Computed values

When the recoil ejection of AlF2 from the surface of non-crystalline Al$_2$O$_3$ with OH, rearranged, then with added HF at an areal density of 5.4 nm⁻² (single trajectory, 10.2 eV kick to the whole AlF$_2$ group along the outward normal (2 Al-O and 1 Al-F surface bonds, Al 1.29 Å below the topmost atom), 1.11 nm² cell at 0 K, fragment taken as the kicked atoms with the ligands they carried, less any lost on the way) is calculated with r2SCAN molecular dynamics (remark: may be off, as the trajectory didn't conserve energy well; a learned potential made the glass), the force pulling the departing fragment back (at 135.04 fs) is -0.33 eV/Å, the force pulling the departing fragment back (at 165.04 fs) is -1.31 eV/Å, the force pulling the departing fragment back (at 189.19 fs) is 2.01 eV/Å, the force pulling the departing fragment back (at 221.09 fs) is 0.21 eV/Å and the force pulling the departing fragment back (at 269.17 fs) is -0.07 eV/Å.
We ran r2SCAN molecular dynamics on the recoil ejection of InCl from the surface of non-crystalline InGaZnO$_4$ with OH, rearranged, then with added HCl at an areal density of 0.9 nm⁻² (InCl given 10.08 eV along the outward surface normal as one unit, bound by 5 In-O bonds, In 1.94 Å beneath the top atom, 1.16 nm² cell, T = 0 K, one MD run, leaving fragment counted as the kicked atoms and any ligands that stayed on them, without those that detached) (remark: may be off, as the trajectory didn't conserve energy well; a learned potential made the glass) and found that its force pulling the departing fragment back (at 14.8 fs) is 3.42 eV/Å, its force pulling the departing fragment back (at 29.8 fs) is 3.40 eV/Å, its force pulling the departing fragment back (at 47.8 fs) is 3.38 eV/Å, its force pulling the departing fragment back (at 67.3 fs) is 3.56 eV/Å, its force pulling the departing fragment back (at 94.3 fs) is 2.80 eV/Å and its force pulling the departing fragment back (at 128.8 fs) is 1.46 eV/Å.